DFT results

Crystal & Symmetry & Theory & Theoretical band gap E$_g$ [eV] \\
\hline
Sb$_6$AlN$_3$As$_4$ & R3m & PBEsol & 0.00 \\